Calculated properties

[r2SCAN+rVV10] K4BiPu3Se8 (space group R-3m): formation enthalpy = -1.62 eV atom⁻¹
[r²SCAN] Ca3NiP2 (space group Pnma): formation enthalpy = -1.08 eV atom⁻¹
[r2SCAN+U+rVV10] RbMnFeCl5 (space group C2/c): formation enthalpy = -1.62 eV atom⁻¹
[r²SCAN] Ca2Ti6O11N2 (space group Cm): formation enthalpy = -3.04 eV atom⁻¹